Computed values

DFT-HSE06 gives WMoS4(0001) surface (P-3m1, no. 164) (outermost layer S, subsurface Mo, S, S and W, from the bulk band edges) an ionization potential of 5.57 eV.